crystal	space group	theory	remark	magnetic moment [μB/atom]
hexagonal TiPo	P6<sub>3</sub>/mmc	r2SCAN meta-GGA	-	0.00
rhombohedral Y<sub>2</sub>In<sub>2</sub>Se	R-3m	r2SCAN meta-GGA	-	0.00
orthorhombic CrIrO<sub>4</sub>	Cmmm	r2SCAN meta-GGA	the magnetic order is undecided	0.23
tetragonal Ta<sub>5</sub>As<sub>4</sub>	I4/m	r²SCAN+rVV10	-	0.00
BaAlBO4	Cm	HSE06 hybrid DFT	-	0.00
rhombohedral CrGeSe<sub>3</sub>	R-3	r²SCAN+rVV10	the magnetic order is undecided	0.60
triclinic copper(II) monofluorophosphate	P-1	r²SCAN+U	-	0.00
rhombohedral Y<sub>6</sub>WO<sub>12</sub>	R-3	r2SCAN meta-GGA	-	0.00
monoclinic ordered Bi<sub>2</sub>Te<sub>2.5</sub>S<sub>0.5</sub>	Cm	HSE06+D3	-	0.00
rhombohedral W<sub>2</sub>Mo<sub>5</sub>	R-3m	r2SCAN meta-GGA	-	0.00
Sr5P8	C2/m	r2SCAN meta-GGA	-	0.00
tetragonal Pr<sub>3</sub>CuN<sub>3</sub>	P4/mmm	r²SCAN+rVV10	4f moments left out	0.00
monoclinic SbB<sub>3</sub>O<sub>6</sub>	C2	r²SCANh	-	0.00
Zn5In2Te8	I-4m2	r²SCAN+rVV10	-	0.00
tetragonal MgZrAg	P4/nmm	r2SCAN meta-GGA	-	0.00
rhombohedral Ca<sub>4</sub>HfO<sub>6</sub>	R-3c	r2SCAN meta-GGA	-	0.00